First-principles data

1. SmPtGe in Cmcm, no. 63: HISS N(E) within ~0.4 eV of E_F 0.501 states/eV per atom, largest local magnetic moment (spin contribution) 5.102 μ_B
2. Ti4CoNi3 in Cm, Cm order with 25% unlike pairs: r2SCAN N(E) within ~0.4 eV of E_F 0.715 states/eV per atom, energy per atom referenced to the Cm-ordered phase with 50% unlike pairs -6.294 meV per atom